Simulation summary

[DFT (r2SCAN)] PtNdGe2 (No. 71): absorption cross section per particle volume (C_abs/V) for a small sphere immersed in water, 400 to 700 nm = 12 μm²/μm³, absorption cross section per particle volume (C_abs/V) for a small sphere immersed in water, 700 to 1350 nm = 5.9 μm²/μm³
[DFT (r2SCAN)] GaSc2Si (No. 38): elastic stiffness C11 = 191 GPa, elastic stiffness C12 = 63.5 GPa, elastic stiffness C13 = 34.4 GPa, elastic stiffness C22 = 158 GPa, elastic stiffness C23 = 47.6 GPa, elastic stiffness C33 = 216 GPa
[DFT (r2SCAN)] Zn3NaK4F12 (No. 229): Drude plasma energy ħΩ_p = 1.09 eV, root-mean-square Fermi velocity = 1.38 ×10⁵ m/s, bulk resistivity × electron mean free path = 60.0 ×10⁻¹⁶ Ω m², transport spin polarisation = -100 %
[DFT (r2SCAN)] Mo9W2 (No. 12): bulk modulus B0 = 282 GPa
[DFT (r2SCAN)] EuZrB2O6 (No. 148): Eu 5d electron count per atom (filled states) = 0.7, centre of gravity of the occupied Eu 5d states with respect to the top of the valence band = -7.09 eV, Eu 4f electron count per atom (filled states) = 7.0, centre of gravity of the occupied Eu 4f states with respect to the top of the valence band = -0.07 eV, Zr 4d electron count per atom (filled states) = 1.7, centre of gravity of the occupied Zr 4d states with respect to the top of the valence band = -7.83 eV
[r2SCAN+rVV10 shifted to the HSE06 gap] C14H30O22S2Zn (No. 2): direct absorption onset at α = 1 μm⁻¹ = 4.32 eV, calculated blueshift of the absorption onset from the bandgap = 0.45 eV, direct absorption onset at α = 10 μm⁻¹ = 4.36 eV, direct contribution to the absorption coefficient at 589 nm = 0.00 per μm, photovoltaic efficiency limit of a 0.5 μm film from direct optical transitions = 0.0 %
[DFT (r2SCAN)] AlGaK2F6 (No. 148): me* in the ab plane = 1.1 m0, electron mass parallel to the c-axis = 3.7 m0
[DFT (r2SCAN)] HfZrAs2S2 (Imm2): Re(ε) at 633 nm = 16, dielectric loss factor ε″ at 633 nm wavelength = 19